{"formula": "the gas-phase dissociation RuOBr2 → RuOBr + Br", "xc": "r2SCAN-D4//ωB97X-D3(BJ)", "remark": "not checked against measurements; a ground state's spin is unsure", "BDE(0 K) [eV]": 3.13}